First-principles data

Compound & Case & Functional & Remark & Enthalpy at 298 K relative to the separated reactants [kJ/mol] \\
\hline
post-reactive complex for WOF$_{4}$ + Si$_{2}$H$_{6}$ → WH(O)F$_{3}$ + SiH$_{3}$SiH$_{2}$F (ligand exchange, gas phase) & singlet & PBE0-D3(BJ)//ωB97X-D3(BJ) & not checked against measurements & -10.4 \\
reactant complex of the gas-phase oxidative addition Ir(C2H4)Cp + CH3CH2I → Ir(C2H4)(C2H5)CpI & singlet & ωB97M-V//ωB97X-D3(BJ) & not checked against measurements & -103.7 \\
the reactant complex of the gas-phase oxidative addition RhCp(CO) + CH3OH → RhH(CH3O)Cp(CO) & singlet & ωB97M-V//ωB97X-D3(BJ) & not checked against measurements & -84.7 \\
intermediate in the gas-phase exchange of ligands between MoO$_{2}$F$_{2}$ and AlH$_{3}$ to give MoH(O)$_{2}$F and AlH$_{2}$F & singlet, with both the old and the new bonds & r2SCAN-D4//ωB97X-D3(BJ) & not checked against measurements & -129.0 \\
the reactant complex of the gas-phase ligand exchange RuCl2(CO)3 + Si2H6 → RuHCl(CO)3 + SiH3SiH2Cl & singlet & PW6B95-D3(BJ)//ωB97X-D3(BJ) & not checked against measurements & -74.6 \\
intermediate of the gas-phase ligand exchange Al(CH3)2Cl + AlCl3 → Al(CH3)Cl2 + Al(CH3)Cl2 & singlet, with both the old and the new bonds & PBE0-D3(BJ)//ωB97X-D3(BJ) & not checked against measurements & -114.1 \\
the reactant complex of the gas-phase abstraction ScCl3 + CH3 → ScCl2 + CH3Cl & doublet & ωB97M-V//ωB97X-D3(BJ) & not checked against measurements & -52.0 \\
reactant complex (RC) for the abstraction TiBr$_{4}$(g) + H(g) → TiBr$_{3}$(g) + HBr(g) & doublet & r2SCAN-D4//ωB97X-D3(BJ) & not checked against measurements & -2.3 \\
the reactant complex of the gas-phase silylation CuCl + SiH4 → Cu(SiH3) + HCl & singlet & PW6B95-D3(BJ)//ωB97X-D3(BJ) & not checked against measurements & -87.4 \\
exit-channel complex of the gas-phase MoF$_{5}$ + SiH$_{3}$ → MoF$_{4}$ + SiH$_{3}$F abstraction & triplet & r2SCAN-D4//ωB97X-D3(BJ) & not checked against measurements & -234.1 \\
pre-reaction complex of the gas-phase ligand exchange Zn(C$_{2}$H$_{5}$)$_{2}$ + AlI$_{3}$ → Zn(C$_{2}$H$_{5}$)I + Al(C$_{2}$H$_{5}$)I$_{2}$ & singlet & r2SCAN-D4//ωB97X-D3(BJ) & not checked against measurements & -32.8 \\
reactant complex of the gas-phase reaction Si(CH3)3(N(CH3)2) + Si(O)(OSiH3)2 → Si(CH3)3(OSi(OSiH3)2(N(CH3)2)) & singlet; second reactant: a molecular model of a silanone, which is an Si=O; surface modeled: silica & PBE0-D3(BJ)//ωB97X-D3(BJ) & not checked against measurements & -175.5 \\
the reactant complex of the gas-phase abstraction Rh(C2H4)2(acac) + CH3 → Rh(CH3C(O)CHC(CH2)O)(C2H4)2 + CH4 & doublet; acac: acetylacetonate & PW6B95-D3(BJ)//ωB97X-D3(BJ) & not checked against measurements & -46.1 \\
intermediate in the gas-phase exchange of ligands between Zn(C$_{2}$H$_{5}$)$_{2}$ and Al(CH$_{3}$)$_{3}$ to give Zn(C$_{2}$H$_{5}$)(CH$_{3}$) and Al(C$_{2}$H$_{5}$)(CH$_{3}$)$_{2}$ & singlet, with both the old and the new bonds, off the path & PBE0-D3(BJ)//ωB97X-D3(BJ) & not checked against measurements & -54.4 \\
exit-channel complex of the gas-phase RhF$_{6}$ + CH$_{3}$ → RhF$_{5}$ + CH$_{3}$F abstraction & triplet & ωB97M-V//ωB97X-D3(BJ) & not checked against measurements & -412.0 \\
reactant complex of the gas-phase ligand exchange Ru(MeCp)2 + AlH3 → RuH(MeCp) + AlH2(MeCp) & singlet & PBE0-D3(BJ)//ωB97X-D3(BJ) & not checked against measurements & -45.0 \\